Task: estimate the PBEsol ΔSCF on r2SCAN+rVV10 geometries result for an Al atom (bonded to 3 C, and to 2 Ru and Al of the surface) of intact adsorbed AlEt3 on bare RuAl(110) (coverage 1.00 per nm²) (remark: not checked against measurements).
Answer: core-level Al 2p3/2 binding-energy shift (relative to Al bonded to 3 C in gaseous AlEt3, after adding the adsorbate-free surface's work function) -1.82 eV

Task: estimate the HSE06 result for an O vacancy (charge +1; the missing O was bonded to 2 In and 1 Ga; nearest metals Ga at 2.0 Å, In at 2.3 Å, In at 2.4 Å, Ga at 2.9 Å and In at 3.5 Å) in amorphous indium-gallium oxide (3:1 In:Ga) (remark: not checked against measurements; a learned potential made the glass; it may ionize in a larger cell).
Answer: energy with respect to the mean of the two adjacent charge states (positive means this state is never stable) 0.88 eV

Q: What does r2SCAN+rVV10 give for antiparallel bilayer SnS2 sliding from AbC AcB to AbC BaC stacking (under a vertical pressure of 1 GPa, sites lettered from the bottom, anions in capitals) (remark: this method missed its lab check)?
A: The width of a shear domain wall in the Frenkel–Kontorova model is 3.12 nm.

Q: What does harmonic transition-state theory on rev-vdW-DF2 give for the reaction Cu(cyclo[CH2CH2CHCHCH2CHCHCH])* → Cu* + cyclo[CH2CH2CHCHCH2CHCHCH]* on Al-terminated θ-CuAl2(001) (remark: this method missed its lab check on barriers; the surface itself rearranges; the saddle has no imaginary mode on a rigid slab)?
A: The log10 of the reverse reaction rate per site in s⁻¹ at unit coverages and 300 °C is 9.6.

Q: What does r2SCAN give for fluorine substituting for oxygen in amorphous InGaZnO4 with a low density of 4.75 g/cm³ (remark: a learned potential made the glass; not checked against measurements; the sites that gave a value needn't be typical)?
A: The O vacancy filling energy standard deviation across sites (½F2 as the source, initial charge +2, final charge +1, Fermi energy at the CBM) is 0.45 eV.

Q: What does LAK + Boltzmann transport with a constant relaxation time give for δ-Al3Ni2 (r2SCAN structure) (remark: the same calculation in r2SCAN missed its lab check on Hall coefficients for a constant mean free path)?
A: The ordinary R_H (B ∥ a, B → 0, 295 K) is 3.08 ×10⁻¹⁰ m³/C, the R_H (ordinary, B → 0, B ∥ c, T = 295 K, negative if electron-like) is 4.09 ×10⁻¹⁰ m³/C and the directional mean of the ordinary Hall coefficient for ω_cτ ≪ 1 at 295 K (R_H < 0 for electrons) is 3.42 ×10⁻¹⁰ m³/C.

Task: estimate the RPBE result for tantalum (Im-3m) (in compression along [100], other stresses relaxed).
Answer: compressive load per unit instantaneous area at 7% axial shortening 6.59 GPa, compressive load per unit instantaneous area at 8% axial shortening 7.39 GPa and compressive load per unit instantaneous area at 10% axial shortening 10.4 GPa

Task: estimate the HSE06 on r2SCAN geometries result for an H atom (neighbours Zn at 1.63 Å (which has 3 O), Zn at 1.70 Å (3 O); nearest O at 2.42 and 2.44 Å) at interstitial H (charge 0; as H on metal; nearest metals Zn at 1.6 Å, Zn at 1.7 Å, Zn at 2.8 Å, In at 2.9 Å and Zn at 3.4 Å) in amorphous In-Zn oxide (In:Zn = 1:3) (remark: a learned potential made the glass; the structure isn't a minimum in HSE06; this form is never the stable one in HSE06).
Answer: s-projected atomic spin population (PAW sphere) 0.112 electrons